Calculated properties

We ran r²SCAN+SOC on Sb_Hg in In4HgSeTe2 (P2/m, monoclinic) (1 out of 4) and found that its substitution energy is -0.10 eV.
When Au_Pd (site 2 of 3) in Lu3Pd4 (R-3, rhombohedral) (1 out of 16) is calculated with BEEF-vdW, the substitution energy is 0.35 eV.
We ran MACE-MPA-0 (machine-learned potential) on Co_Cr (site 1 of 2) in chrome carbide (Cr3C2) (Cmcm, orthorhombic) (1 out of 18) and found that its substitution energy is 0.47 eV.
We ran PBEsol on Zn_Pd (site 4 of 5) in MnPd14Cu (P4/mmm, tetragonal) (1 out of 28) and found that its substitution energy is -1.15 eV.